At the r2SCAN+rVV10 level, the reaction O-AlCl2* + H2O → O-AlCl(OH)* + HCl (co-reactant's ligand exchange; following O-H* + AlCl3 → O-AlCl2* + HCl; the grafted Al is bonded to one O and one OH of the surface) on α-cristobalite SiO2(101) with 4.9 single silanols per nm² (1.63 nm² cell) (remark: this method missed its lab check on barriers; a higher saddle may lie on the way) shows an activation barrier relative to the adsorbed state of 1.11 eV, a saddle-point energy relative to the separated reactants of 0.10 eV, a reverse activation barrier measured from the adsorbed final state of 0.39 eV and an overall barrier height, largest energy difference between any state and a later, higher one, counting desorption of 1.23 eV.

According to ωB97M-V//r2SCAN+rVV10, the reaction H2(g) + Br* → H* + HBr(g) (exchange with a surface group; the two bonds swap partners) at a surface Si atom on Br-terminated Si(001)-(2×1) (2.36 nm² slab cell) (remark: not checked against measurements) has an activation barrier relative to the adsorbed state of 2.11 eV, a saddle-point energy relative to the separated reactants of 2.07 eV and a reverse activation barrier measured from the adsorbed final state of 1.46 eV.